Computed values

Within r²SCAN+rVV10, ScCp3 adsorbed on bare Cu(111) (coverage 1.14 per nm², intact) (remark: partly dissociated, with a bond stretched by over 18%) is found to have a shortest Sc(adsorbate)-Cu(surface) bond length of 3.40 Å, a shortest C(adsorbate)-Cu(surface) bond length of 2.25 Å, a largest change in Sc-C bond length on adsorption of 2.146 Å, a largest change in C-H bond length on adsorption of 0.040 Å and a largest adsorption-induced change in C-C bond length of 0.029 Å.